Calculated properties

Ge₂In₂O₇ (space group I4₁/amd); r2SCAN; a-axis length: 6.897 Å; unit-cell parameter c: 9.756 Å
Ag₂BeGeSe₄ (space group I4̄), Bi_Se center, substitution level 1/16; PBEsol+D3(BJ); total spin moment per cell: 0.960 Bohr magnetons; maximum local spin moment: 0.186 Bohr magnetons